[r2SCAN+rVV10] platinum manganese (110) [P4/mmm] grown on RbSmO₂(101̄4) [R3̄m] (remark: this method failed a lab check: work of separation): work of separation = 1.43 J/m²
[r2SCAN+rVV10] potassium lutetium sulfide (101̄4) [R3̄m] grown on tungsten diselenide (0001) [P6₃/mmc], fit 2: work of separation = 0.325 J/m², shortest interatomic distance across the interface = 3.46 Å, interface dipole potential step ΔV = -0.169 eV
[r2SCAN+rVV10] zirconia(100) [P4₂/nmc] grown on bismuth dioxide (100) [C2/c]: work of separation = 1.24 J/m², shortest interatomic distance across the interface = 2.07 Å, interface dipole potential step ΔV = 0.405 eV
[r2SCAN+rVV10] lanthanum hexaboride (111) [Pm3̄m] grown on vanadium aluminum carbide (0001) [P6₃/mmc]: work of separation = 4.16 J/m², shortest interatomic distance across the interface = 2.30 Å, junction contact potential = -0.953 eV
[r2SCAN+rVV10] F-43m ZnTe(110) on C2/c Ta2O5(100): work of separation = 0.272 J/m², shortest interatomic distance across the interface = 2.06 Å, interface dipole potential step ΔV = -0.187 eV
[r2SCAN+rVV10] Nb₅B₆(010) [Cmmm] grown on ditantalum boride (101) [I4/mcm]: work of separation = 4.52 J/m², shortest interatomic distance across the interface = 1.87 Å, junction contact potential = 0.139 eV
[r2SCAN+rVV10] iridium monosilicide (101) [Pnma] grown on tellurium trioxide (0001) [R3̄c] (remark: this method failed a lab check: work of separation): work of separation = 4.47 J/m²
[r2SCAN+rVV10] tin dioxide (100) [P4₂/mnm] grown on strontium peroxide (001) [I4/mmm]: work of separation = 0.350 J/m², shortest interatomic distance across the interface = 2.54 Å, interface dipole potential step ΔV = 0.966 eV